Computed values

a-Si3N4 with 4.3 NH2/nm² and 4.3 NH/nm², reaction NH2* + HexSH → C6H13S* + NH3 (HexSH = hexanethiol), at a gas pressure of 10 Pa, in a 1.16 nm² simulation cell | transition-state theory on optB88-vdW//r2SCAN+rVV10 (remark: r2SCAN+rVV10 missed its lab check on sticking probabilities; a higher saddle may lie on the way; its edge-sharing tetrahedra may be unusually reactive; one patch of a glass that a learned potential made; the slab has a lower form) | log10 of the net rate per site in s⁻¹, ignoring competing reactions (150 °C): -3.3 | log10 of the net rate per site in s⁻¹, ignoring competing reactions (250 °C): -3.1 | log10 of the net rate per site in s⁻¹, ignoring competing reactions (350 °C): -3.0 | log10 of the net rate per site in s⁻¹, ignoring competing reactions (450 °C): -2.8
GaN(0001) with 75% of the surface Ga atoms terminated by OH and 25% by H2O, after adsorption of 5.7 HCl/nm², reaction HCl(g) → HCl(surface, split or whole), in-plane supercell area: 1.05 nm2 | rev-vdW-DF2//r2SCAN+rVV10 (remark: not checked against measurements; a rebuilt layer, which a real surface needn't reach; the polar slab has an unscreened field; the starting surface has a lower form) | mean reaction energy (from zero up to this coverage): -1.26 eV | mean reaction energy (from 3.8 per nm² up to this coverage): -1.73 eV
GaP, yttrium substitutional on gallium (Y_Ga) | DD-RSH-CAM (remark: this charge state isn't settled) | distance from the Y atom to its nearest neighbour, P (charge +1): 2.60 Å | displacement of the Y atom from the lattice site (charge +1): 0.60 Å | distance from the Y atom to its nearest neighbour, P (charge 0): 2.57 Å | displacement of the Y atom from the lattice site (charge 0): 0.24 Å
gas-phase HCl activation by Pt(CH3)2 through oxidative addition to yield PtH(CH3)2Cl | ωB97X-D3(BJ) | Cl-H distance (broken bond, in the product): 3.64 Å | Cl-H Mayer bond order (broken bond, in the product): 0.06 | Pt-Cl distance (new bond in the product): 2.30 Å | Pt-Cl Mayer bond order (new bond in the product): 0.79 | Pt-H distance (new bond in the product): 1.52 Å | Pt-H Mayer bond order (new bond in the product): 0.83
low-density amorphous InGaZnO4 (4.75 g/cm³), Ga atom (bonded to 5 O at 1.85 to 2.02 Å), quenched structure 6, no defects | r2SCAN meta-GGA (remark: such values missed their lab check; a learned potential made the glass) | quadrupole coupling C_Q of ⁷¹Ga: -10.4 MHz | field-gradient asymmetry η: 0.44
the gas-phase dissociative electron attachment e⁻ + InMe2(NHtBu) → InMe(NHtBu) + CH3⁻ | B2GP-PLYP-D3(BJ)//ωB97X-D3(BJ) (remark: not checked against measurements) | thermochemical threshold energy at 0 K: 2.70 eV
Ir (Fm-3m, cubic), freestanding 0.77-nm-thick (100)-oriented thin film, slab of 4 atomic layers, ordered O adlayer (6.7 atoms/nm²) on the top surface | PBEsol on rescaled r2SCAN geometries (remark: this method missed its lab check on elements' work functions) | work function (mean of the top and bottom faces): 5.94 eV
reaction RuCp2(g) + CH3CH(CH3)OH(g) → Ru(s) + 2 CpH(g) + CH3C(CH2)OH(g) | ωB97M-V with measured sublimation enthalpies (remark: this method missed its lab check) | reaction enthalpy at 298 K: 1.23 eV
Pd5MgP (P4/mmm, tetragonal), r²SCAN geometry | DFT (PBEsol) | ballistic conductance per area (across the (001) plane): 0.451 ×10¹⁵ S/m² | ballistic conductance per area (across the (100) plane): 0.339 ×10¹⁵ S/m² | ballistic conductance per area (across the (110) plane): 0.365 ×10¹⁵ S/m² | ballistic conductance per area (across the (101) plane): 0.409 ×10¹⁵ S/m² | ballistic conductance per area (across the (111) plane): 0.406 ×10¹⁵ S/m²
bixbyite In2O3 (Ia-3), vacancy of In next to interstitial H, charge -1, spin 1/2, on the In site with 6 O at a mean 2.19 Å, about C1 symmetry, nucleus: O with 4 In at 2.17 to 2.26 Å, 2.67 Å from the atom with the most spin | r2SCAN on HSE06 geometries (remark: this charge is never the stable one) | quadrupole coupling eQVzz/h of ¹⁷O: -0.97 MHz | net spin on the atom (in its Voronoi cell): 0.087 electrons
the gas-phase dissociative ionization e⁻ + Mn(MeCp)(CO)3 → Mn(MeCp)(CO)2⁺ + CO + 2 e⁻ | PBE0-D3(BJ)//ωB97X-D3(BJ) (remark: the double hybrid and the other functionals disagree) | thermochemical threshold energy at 0 K: 8.66 eV
SiBr4 on the 2×1 reconstructed Si(100) surface terminated by one Cl per dimer atom, undissociated, 0.85 molecules/nm² | r2SCAN+rVV10 | shortest nonbonded distance from adsorbate Br to surface Cl: 3.64 Å | largest change in Br-Si bond length on adsorption: 0.005 Å
the aqueous cleavage of the Si-N bond of Si(OH)3-NHSiH3 (a cluster model of silicon nitride) by HF with H3O⁺, 3 further explicit waters, etchant at 1 mol/L, its parts already together, associative path | B3LYP-D4/C-PCM (remark: this method missed its lab check; ωB97M-V's Si-N barriers are far below those from measured etch rates) | Gibbs energy rise at 25 °C (between the two points that set ωB97M-V's barrier): 30.6 kJ/mol
hydroxylated wurtzite ZnO(0001), with 5.6 bridging OH per nm², etch step *Zn + *OH + HBr(g) → *Zn-Br + H2O(g) (HBr turning OH into H2O), lateral cell size: 1.08 nm² | RPBE//r2SCAN+rVV10 (remark: not checked against measurements; the polar slab has an unscreened field) | reaction energy (from the separated reactants to the separated products): -1.09 eV | reaction energy (from the separated reactants to the separated products, at the best site found): -1.37 eV | reaction energy (from the separated reactants to the adsorbed products, before desorption): -1.70 eV
gaseous V(iBu)4 | PBE0-D3(BJ) | shortest V-C distance (centre to ligand): 2.011 Å | longest V-C distance (centre to ligand): 2.023 Å | intrinsic atomic orbital charge on the central V: 1.28 e | Bader charge on the central V: 1.70 e
gas-phase reaction SiF3(NHEt) → SiHF3 + HN=CHMe | transition-state theory on ωB97M-V//PBE0-D3(BJ) (remark: not checked against measurements) | log10 of the high-pressure rate constant in s⁻¹ (200 °C): -20.9 | log10 of the high-pressure rate constant in s⁻¹ (300 °C): -15.0 | log10 of the high-pressure rate constant in s⁻¹ (400 °C): -10.8